Simulation summary

Task: estimate the B2GP-PLYP-D3(BJ)//ωB97X-D3(BJ) result for the gas-phase dissociation ZnMe(NMe2) → ZnMe + NMe2 (remark: not checked against measurements).
Answer: bond dissociation energy at 0 K 2.98 eV

Q: What does B2GP-PLYP-D3(BJ)//ωB97X-D3(BJ) give for the gas-phase dissociation TaF4(NHtBu) → TaF4 + NHtBu (remark: not checked against measurements)?
A: The bond dissociation energy at 0 K is 4.19 eV.